YS (yttrium monosulphide) (space group Fm-3m) (same cell size and shape as LaS) was studied in r2SCAN, where its density of electronic states g(E) within roughly 0.2 eV on either side of the Fermi level equals 0.574 states/eV per atom and its average band velocity magnitude at E_F equals 7.212 10⁵ m/s.